crystal; symmetry; system; functional; remark; result
gallium phosphide (GaP); -; Si–vacancy defect pair (Si_Ga–V_Ga), charge 0, spin 1, about Cs symmetry, nucleus: P with 4 Ga at 2.36 to 2.39 Å, 3.85 Å from the atom with the most spin, mean of 2 alike; DD-PBE0 on HSE06 geometries; -; net spin on the atom (in its Voronoi cell) 0.040 electrons
wurtzite AlN; P63mc; Ge on Al's site next to Zr on Al's site, charge +1, spin 1/2, about Cs symmetry, nucleus: Al with 4 N at 1.85 to 1.90 Å, 3.2 Å from the atom with the most spin, mean of 2 alike; PBEsol on HSE06 geometries; this charge is never the stable one; net spin on the atom (in its Voronoi cell) 0.005 electrons
α-Al2O3; R-3c; interstitial Pt, charge -1, spin 1/2, about C1 symmetry, nucleus: Pt with 3 O at 2.15 to 2.24 Å and 4 Al at 2.29 to 2.31 Å, part of the defect and with the most spin; DFT-HSE06; this charge is never the stable one; "net spin on the atom (in its Voronoi cell) 0.222 electrons; net s spin on the atom (in its PAW sphere) 0.157 electrons; net p spin on the atom (in its PAW sphere) -0.001 electrons; net d spin on the atom (in its PAW sphere) 0.006 electrons"
ordered Hf0.5Zr0.5O2; Pc; Sc–W defect pair (Sc_Hf–W_Hf), polar orthorhombic phase, Hf and Zr in alternate (001) planes, charge 0, spin 1/2, about C1 symmetry, nucleus: Zr with 7 O at 2.03 to 2.27 Å, 3.41 Å from the atom with the most spin; DFT-HSE06; -; "net spin on the atom (in its Voronoi cell) 0.007 electrons; net s spin on the atom (in its PAW sphere) 0.001 electrons; net d spin on the atom (in its PAW sphere) 0.005 electrons"